Computed values

Crystal	Symmetry	Case	experimental value	Method	Result
V	Im-3m	-	-	revPBE	DOS within ~0.2 eV of E$_F$ 1.787 states/eV per atom; average electron speed at the Fermi level 3.909 10⁵ m/s
In2Al2AsSb3	Imm2	at 0.5 GPa	-	r²SCAN+SOC	DOS within ~0.2 eV of E$_F$ 0.426 states/eV per atom
CoNi$_2$Si$_6$	I4/mmm, no. 139	-	-	RPBE	DOS within ~0.2 eV of E$_F$ 0.170 states/eV per atom
KYPt$_2$Bi$_2$	Pmm2, no. 25	-	-	r2SCAN meta-GGA	DOS within ~0.2 eV of E$_F$ 0.268 states/eV per atom
L12 Pd$_3$Fe	Pm$\bar{3}$m, no. 221	-1.2% equibiaxial strain in (001)	unstrained Pd3Fe (Cu3Au type, Pm-3m): ordered moment = 2.86 μB (for Fe)	DFT (PBEsol)	DOS within ~0.2 eV of E$_F$ 0.944 states/eV per atom; average electron speed at the Fermi level 2.941 10⁵ m/s; electron spin polarization in an energy window around E$_F$ -48.24 %; highest spin magnetic moment among all atomic sites 3.237 μ_B; E$_{strained}$ − E$_{unstrained}$ 2.978 meV per atom; average of the two in-plane principal stresses (tension taken as positive) -2.820 GPa
ZrRuC	P$\bar{6}$2m, no. 189	+2.4% equibiaxial strain in (11$\bar{2}$0)	-	BLYP	DOS within ~0.2 eV of E$_F$ 0.480 states/eV per atom; average of the two in-plane principal stresses (tension taken as positive) 8.213 GPa
copper(II) chloride (CuCl$_2$)	Fm$\bar{3}$m, no. 225	-	-	GFN1-xTB (tight binding)	DOS within ~0.2 eV of E$_F$ 2.672 states/eV per atom; average electron speed at the Fermi level 0.674 10⁵ m/s; energy relative to the P4/mmm phase 113.0 meV per atom
ZrMoP$_2$	Imm2, no. 44	uniaxially strained by +1% along [001]	-	optB88-vdW	DOS within ~0.2 eV of E$_F$ 0.323 states/eV per atom; E$_{strained}$ − E$_{unstrained}$ 1.022 meV per atom; σ$_{uniaxial}$ (tensile > 0) 1.731 GPa
CoGeH$_3$	Cmcm, no. 63	external pressure of 4 GPa	-	DFT-LDA	DOS within ~0.2 eV of E$_F$ 0.280 states/eV per atom
TiNbCSi	R3m, no. 160	-	-	AM05	DOS within ~0.2 eV of E$_F$ 0.588 states/eV per atom; average electron speed at the Fermi level 4.215 10⁵ m/s
cubic zirconium nitride	-	+3% equibiaxial strain in (001)	-	RPBE	DOS within ~0.2 eV of E$_F$ 0.360 states/eV per atom; average electron speed at the Fermi level 9.400 10⁵ m/s; E$_{strained}$ − E$_{unstrained}$ 34.87 meV per atom; average of the two in-plane principal stresses (tension taken as positive) 14.03 GPa
cupric oxide (CuO)	-	2D form, fixed SnO cell	-	DFT (PBEsol)	DOS within ~0.2 eV of E$_F$ 1.248 states/eV per atom
RuCo$_2$Cu	Cm, no. 8	-	-	DFT-LDA	DOS within ~0.2 eV of E$_F$ 1.433 states/eV per atom; average electron speed at the Fermi level 2.160 10⁵ m/s; electron spin polarization in an energy window around E$_F$ -22.76 %; highest spin magnetic moment among all atomic sites 1.424 μ_B
YZrS$_2$	R$\bar{3}$m, no. 166	-	-	DFT (PBE)	DOS within ~0.2 eV of E$_F$ 0.484 states/eV per atom; average electron speed at the Fermi level 7.160 10⁵ m/s
PbSe	P63/mmc	-	PbSe (Fm-3m): shear modulus = 25.3 GPa (300 K, ultrasonic pulse-echo), Young's modulus = 65.2 GPa (300 K, from measured sound speeds, ultrasonic pulse-echo), Poisson's ratio = 0.27 (polycrystal), longitudinal speed of sound = 3.2 km/s (300 K, ultrasonic pulse-echo)	vdW-DF-cx	DOS within ~0.2 eV of E$_F$ 0.027 states/eV per atom; shear modulus (VRH average) 24.34 GPa; aggregate Young's modulus Y (VRH) 63.04 GPa; energy relative to the rock-salt phase 56.12 meV per atom; isotropic Poisson ratio (VRH) 0.295; polycrystalline longitudinal sound velocity 3.234 km/s
ZrTi$_3$Si$_4$	Pmmm, no. 47	uniaxially strained by +2% along [100]	-	DFT-LDA	DOS within ~0.2 eV of E$_F$ 0.567 states/eV per atom